Calculated properties

According to DFT-r2SCAN, monoclinic P21/c ZrO2 with 3.12% cation-site Ca doping and 1.56% of O sites vacant for charge compensation (epitaxial constraint: polar phase (001), biaxial strain -3%, orientation of lowest energy for this phase, 1 SQS, Zr31CaO63) (remark: not checked against measurements) has an average clamped static dielectric constant of 18.6, a strain-clamped static relative permittivity normal to the film, longest cell axis out of plane and unique twofold axis in plane of 16.1, a mean electronic dielectric constant of 4.82, a lowest principal clamped static permittivity ε^S of 15.8, a middle principal static relative permittivity at fixed strain of 19.6 and a maximum principal value of the clamped static dielectric tensor (constant strain) of 20.5.